Calculated properties

| Compound | Space group | Functional | Result |
|---|---|---|---|
| hafnium disulphide | C2/m | PET-OMat-S+D3(BJ) (machine-learned potential) | GH 17.34 GPa; Hill Young's modulus EH 45.38 GPa; Poisson's ratio (Hill) 0.309 |
| Bi2 S2 Se1 | Immm | DFT (PBEsol) | GH 12.93 GPa; Hill Young's modulus EH 34.96 GPa; Poisson's ratio (Hill) 0.352; polycrystalline longitudinal sound velocity 2.989 km s⁻¹; polycrystalline shear wave velocity 1.428 km s⁻¹ |